Simulation summary

TiNbMo3Al (space group Amm2, No. 38) by HSE06 hybrid DFT -> atomic volume 15.7 Å3/atom
KGdTe2 (space group R-3m, No. 166), -0.8% uniaxial strain parallel to [0001] by PET-OMat-S (machine-learned potential) (remark: without LO-TO splitting) -> highest optical phonon frequency at Γ 138 cm-1
NaNbSe3 (space group R-3, No. 148) by r2SCAN meta-GGA -> formation enthalpy -0.98 eV atom⁻¹
Ta5In3 (space group Cmmm, No. 65) by PET-OMat-S (machine-learned potential) -> atomic volume 19.3 Å3/atom
Nb5Pd (space group Cmmm, No. 65), biaxial ε∥ = +1%, (010) plane by DFT (PBEsol) -> lowest zone-centre optic mode frequency (negative when imaginary) 107.2 cm-1
Sr2TeBr2 (space group R-3m, No. 166), +2.25% [0001] uniaxial strain, lateral dimensions fixed by MACE-MPA-0+D3(BJ) (machine-learned potential) (remark: without LO-TO splitting) -> highest optical phonon frequency at Γ 151 cm-1
Pb5Sn3 (space group R3m, No. 160) by HSE06 hybrid DFT -> atomic volume 39.3 Å3/atom
V3Mo3Au2 (space group R32, No. 155) by DFT (PBEsol) (remark: without LO-TO splitting) -> highest optical phonon frequency at Γ 261 cm-1
Sn3S2Se2Te2 (space group P3m1, No. 156) by r2SCAN+rVV10 -> atomic volume 27.2 Å3/atom
BaRuAs (space group P4/nmm, No. 129), biaxial ε∥ = +2%, (001) plane by WC (remark: doubtful: it relaxed to a cell whose proportions differ from the given one's by over 8%) -> DOS near EF (about ±0.2 eV) 0.751 states/eV per atom, strain energy 6.345 meV atom⁻¹, avg. in-plane stress (+ = tension) 1.709 GPa
ZnMoN2 (space group P63/mmc, No. 194) by AM05 (remark: without LO-TO splitting) -> highest optical phonon frequency at Γ 726 cm-1
YInS2 (space group R-3m, No. 166), in the ScInS2 lattice by HSE06 hybrid DFT (remark: without LO-TO splitting) -> highest optical phonon frequency at Γ 296 cm-1